Computed values

Within r²SCAN, the (103) face of ZnInGaS4 (I-4) is found to have a surface energy per unit area of 0.64 J/m^2.
La2SbN (Cmce) was studied in r²SCAN+rVV10, where its ρ equals 6.41 g cm⁻³, its E_hull (compound itself excluded from the hull) equals -42 meV per atom and its atomization energy per atom equals 5.62 eV per atom.
Within r²SCAN, CoPdSi (Pnma) is found to have a formation energy of -0.45 eV per atom.
Within HSE06, cobalt(II) tantalate (P42/mnm) is found to have a maximum local moment m_max of 2.64 Bohr magnetons, a μ0M of 0.00 T and an energy of the lowest non-ferromagnetic order relative to the ferromagnetic state of -2 meV per magnetic atom.